## rhombohedral Cu6Pd12Pt in R-3
DFT-r2SCAN results
mass per unit volume: 11.61 g/cm3
formation energy ΔE_cp relative to the most competing phases: 19 meV atom⁻¹
E_coh: 4.19 eV per atom
DOS at the Fermi level: 1.17 per eV per atom